{"compound": "α-cristobalite SiO₂(101) surface with 4.9 single silanol groups per nm²", "system": "band of the umbrella of CH3 bonded to Si (3 modes per cell) at the reacting site before the step O-SiMe3* + Sn(NMe2)4 → O-Sn(NMe2)3* + SiMe3(NMe2) (earlier: SiMe3(NMe2) binds at O-H and loses NMe2 as HNMe2), 1.6 nm² cell", "method": "PBEsol", "remark": "not checked against measurements; rough, from few k-points", "infrared intensity (per cell, summed over both in-plane directions) [km/mol]": 99}